First-principles data

| Crystal | Symmetry | System | Method | Remark | Result |
|---|---|---|---|---|---|
| indium gallium oxide (amorphous, 1 In per 5 Ga) | - | Ga atom (bonded to 5 O; 3.37 Å from the defect) at an O vacancy holding one H (charge -1; as H on metal; the missing O was bonded to 1 In and 2 Ga; nearest metals Ga at 1.7 Å, In at 1.9 Å, Ga at 2.1 Å, Ga at 3.1 Å and Ga at 3.6 Å) | r2SCAN meta-GGA | such values missed their lab check; a learned potential made the glass; metals trap two of the electrons, and in HSE06 such forms are almost never as stable as charge +1 | ⁷¹Ga quadrupole coupling constant (C_Q) -11.6 MHz; EFG tensor asymmetry 0.41 |
| Pca2₁ ZrO2 with Mg on 6.25% and Mo on 6.25% of the cation sites | - | zero pressure, one Zr28Mg2Mo2O64 SQS | HSE06 hybrid DFT | - | orientationally averaged static dielectric constant, clamped cell 28.0; static k value along the long a-axis at fixed strain 21.2; strain-clamped static dielectric constant εbb 29.5; clamped static relative permittivity along the polar axis c 33.3 |
| the gas-phase ligand exchange BBr3 + AlI3 → BBr2I + AlBrI2 | - | - | r2SCAN-D4//ωB97X-D3(BJ) | not checked against measurements | H(TS) − ΣH(isolated starting reactants) at 298 K for step 1 of 2 on the singlet path -13.5 kJ/mol |
| silicon (Si) | - | defect pair of a substitutional Se dopant and interstitial F (Se_Si–F_i), minimum-energy configuration at every charge state | r2SCAN meta-GGA | - | transition level ε(+1/0) measured from the VBM 0.73 eV; pressure coefficient of the (+1/0) transition level relative to the valence band maximum -13 meV/GPa; pressure coefficient of EC − ε(+1/0) -5 meV/GPa |
| monoclinic (P21/c) ZrO2 with Na on 6.25% of the cation sites and compensating vacancies on 4.69% of the O sites | - | stress-free, one quasi-random Zr30Na2O61 cell | r2SCAN meta-GGA | - | orientationally averaged static dielectric constant, clamped cell 19.3; smallest principal static relative permittivity, strain-clamped 16.6; intermediate principal low-frequency dielectric constant at constant strain, ionic plus electronic 20.2; largest eigenvalue of the static dielectric tensor at fixed strain 21.0 |
| *CH3CNCH3 → *CH3NCCH2 + *H on Ni2Al3(10-11) (Al-terminated) | - | - | harmonic transition-state theory on r2SCAN+rVV10//rev-vdW-DF2 | the same calculation in rev-vdW-DF2 missed its lab check on barriers | log10(k1/s⁻¹), forward step, T = 200 °C 2.0; log10(k1/s⁻¹), forward step, T = 300 °C 3.9; log10(k1/s⁻¹), forward step, T = 400 °C 5.3; log10(k_rev/s⁻¹) at 300 °C, per site at unit coverages 1.6 |
| amorphous Ga-Zn oxide (Ga:Zn = 2:1) | - | Ga atom (bonded to 4 O; 3.48 Å from the defect) at interstitial H (charge -1; as H on metal; nearest metals Zn at 1.7 Å, Ga at 1.7 Å, Ga at 2.8 Å, Ga at 3.0 Å and Ga at 3.4 Å) | r2SCAN meta-GGA | not checked against measurements; a learned potential made the glass; usually not the lowest form at this charge; without the cell's charged background, about 0.2 eV higher per unit of positive charge; with the core hole its sign may differ | initial-state Ga 1s core-level shift (CLS) from the mean Ga binding energy in the defect-free film -0.30 eV; initial-state Ga 1s core-level shift (CLS) from the same atom's binding energy in the pristine structure -0.23 eV |
| gas-phase ion-pair formation e⁻ + V(vinyl)4 → V(vinyl)3⁺ (rearranged) + C2H3⁻ + e⁻ | - | - | PBE0-D3(BJ)//ωB97X-D3(BJ) | not checked against measurements | thermochemical threshold Eth(0 K) 8.13 eV |
| reactant complex of the gas-phase abstraction Sc(Me-amd)3 + H → Sc(CH3NC(CH2)NCH3)(Me-amd)2 + H2 | - | doublet; Me-amd: N,N'-dimethylacetamidinate | r2SCAN-D4//ωB97X-D3(BJ) | not checked against measurements | enthalpy change from the free reactants at 298 K -12.6 kJ/mol |
| atomic H adsorbed on Mo(321) precovered with 1.8 PhEt per nm² | - | 1.67 nm² cell, PhEt: ethylbenzene | r2SCAN+rVV10//rev-vdW-DF2 | the same calculation in rev-vdW-DF2 missed its lab check on clean surfaces | energy of formation from H2(g) -0.87 eV |
| cubic diamond (carbon) | - | Mg-vacancy complex (Mg_C–V_C), charge -2, spin 1, about D3d symmetry, nucleus: C with 4 C at 1.53 to 1.55 Å, 2.42 Å from the atom with the most spin, mean of 12 alike | DD-PBE0 on HSE06 geometries | - | ¹³C Fermi contact term a 5.42 MHz; dipolar ¹³C hyperfine coupling constant T (A∥ = a_iso + 2T) 1.16 MHz; site spin magnetisation (Voronoi-cell integration) 0.015 electrons |
| NH2 on the α-quartz SiO2(10-10) surface with a vicinal silanol density of 7.6 per nm² | - | not dissociated, surface concentration 0.76E14 cm-2 | ωB97M-V//r2SCAN+rVV10 | the same calculation in r2SCAN+rVV10 missed its lab check | electronic adsorption energy ΔE_ads, exothermic negative -0.51 eV |
| Zn-substituted Si3Ge (P-4m2, 2.08% of Si atoms replaced, dopant density 7.5×10²⁰ cm⁻³) | - | ordered alloy, neutral dopant supercell, mm2 site bonded to 2 Si and 2 Ge, cell not relaxed after doping (undoped r2SCAN lattice), no spin-orbit | TASK on r2SCAN geometries | the same calculation in HSE06 missed its lab check; another form is close in energy, and other methods may prefer it; the mass is rough, as the band is strongly mixed | m*_opt (holes) 0.392 m_e; Drude plasma frequency 2.30 eV |
| aluminum nitride (AlN) | - | Ag substituting for Al (Ag_Al), q = +1, S = 3/2, approximately C_3v symmetry | r2SCAN on HSE06 geometries | - | net spin magnetization summed over all Ag sites 0.58 electrons; net spin magnetization summed over all Al sites 0.04 electrons; net spin magnetization summed over all N sites 2.37 electrons |
| 4H-SiC | P63mc | C on Si's site next to Si on C's site, 4H polytype, charge +1, spin 1/2, on the hexagonal site of C and the quasi-cubic site of Si, about Cs symmetry, nucleus: Si with 3 C at 1.85 to 1.87 Å and 1 Si at 2.26 Å, 2.26 Å from the atom with the most spin, mean of 2 alike | DD-PBE0 on HSE06 geometries | - | site spin magnetisation (Voronoi-cell integration) 0.094 electrons |
| the reaction SiH4* → SiH3* + H* on Si-terminated tetragonal WSi2(112) precovered with 6.4 Br per nm² | - | 1.24 nm² cell | harmonic transition-state theory on r2SCAN+rVV10//rev-vdW-DF2 | the same calculation in rev-vdW-DF2 missed its lab check on clean surfaces' barriers; the surface itself rearranges; the layer has a lower arrangement that the search missed | log10(k1/s⁻¹), forward step, T = 200 °C 2.5; log10(k1/s⁻¹), forward step, T = 300 °C 4.0; log10(k1/s⁻¹), forward step, T = 400 °C 5.1 |